According to SevenNet-l3i5 (machine-learned potential), tetragonal BaPbSn2O6 [No. 123] (-3% uniaxial strain along [110]) has an energy relative to the unstrained cell of 8.895 meV/atom and a uniaxial stress, positive in tension of -6.653 GPa.
According to PET-MAD-S 1.6+D3(BJ) (machine-learned potential), monoclinic Li6NbAsO8 [No. 3] (+2% uniaxial strain along [010]) has an energy relative to the unstrained cell of 1.687 meV/atom and a uniaxial stress, positive in tension of 2.999 GPa.
At the PET-MAD-S 1.6 (machine-learned potential) level, orthorhombic WTiO4 [No. 65] (+3% uniaxial strain along [001], other dimensions held) shows an energy relative to the unstrained cell of 10.61 meV/atom and a uniaxial stress, positive in tension of 9.998 GPa.
At the EAM (force field) level, hcp Pt [No. 194] (+4.5% biaxial strain in the (0001) plane) shows an energy relative to the unstrained cell of 44.21 meV/atom and a mean in-plane stress, positive in tension of 9.856 GPa.
According to LDA, tetragonal PbSnO2 [No. 99] (+3.6% biaxial strain in the (001) plane, other dimensions held) has an energy relative to the unstrained cell of 23.27 meV/atom and a mean in-plane stress, positive in tension of 5.638 GPa.
According to SevenNet-0+D3(BJ) (machine-learned potential), rhombohedral Hf2ZrS6 [No. 148] (+1% biaxial strain in the (0001) plane) has an energy relative to the unstrained cell of 2.089 meV/atom and a mean in-plane stress, positive in tension of 1.538 GPa.
According to SevenNet-0 (machine-learned potential), orthorhombic FeCo2Ga [No. 65] (+2% biaxial strain in the (001) plane) has an energy relative to the unstrained cell of 2.281 meV/atom and a mean in-plane stress, positive in tension of 1.562 GPa.
At the PET-OMat-S (machine-learned potential) level, tetragonal Sr2TiSnO6 [No. 83] (-1.5% biaxial strain in the (110) plane) shows an energy relative to the unstrained cell of 6.139 meV/atom and a mean in-plane stress, positive in tension of -5.159 GPa.
According to PBE, trigonal LaAgOS [No. 156] (+3.6% uniaxial strain along [1-100]) has an energy relative to the unstrained cell of 3.075 meV/atom and a uniaxial stress, positive in tension of 1.338 GPa.
According to MACE-MPA-0 (machine-learned potential), orthorhombic CaPb2Zr3O9 [No. 38] (+2% uniaxial strain along [010], other dimensions held) has an energy relative to the unstrained cell of 4.051 meV/atom and a uniaxial stress, positive in tension of 4.223 GPa.
At the PET-OMat-S (machine-learned potential) level, monoclinic NbWRu2O8 [No. 10] (+0.8% biaxial strain in the (100) plane) (remark: doubtful: it relaxed to a cell whose proportions differ from the given one's by over 8%) shows an energy relative to the unstrained cell of 1.212 meV/atom and a mean in-plane stress, positive in tension of 2.015 GPa.
According to LDA, tetragonal B2AsSb [No. 115] (-2% biaxial strain in the (001) plane) has an energy relative to the unstrained cell of 10.61 meV/atom and a mean in-plane stress, positive in tension of -5.639 GPa.
At the PBEsol level, orthorhombic Pb3ZrTi2O9 [No. 25] (+0.75% uniaxial strain along [100]) shows an energy relative to the unstrained cell of 0.330 meV/atom and a uniaxial stress, positive in tension of 1.107 GPa.
According to rigid-ion Morse (force field), monoclinic SnSi2O6 [No. 5] (-2% uniaxial strain along [100]) has an energy relative to the unstrained cell of 0.783 meV/atom and a uniaxial stress, positive in tension of -0.803 GPa.
At the EAM (force field) level, orthorhombic Fe4Co5Pt [No. 65] (-1% uniaxial strain along [001]) shows an energy relative to the unstrained cell of 0.618 meV/atom and a uniaxial stress, positive in tension of -1.689 GPa.
According to SevenNet-l3i5+D3(BJ) (machine-learned potential), a 2D form of Hf3Se5S (+0.8% biaxial strain in its plane) has an energy relative to the unstrained cell of 1.243 meV/atom and a mean in-plane stress, positive in tension of 0.619 N/m.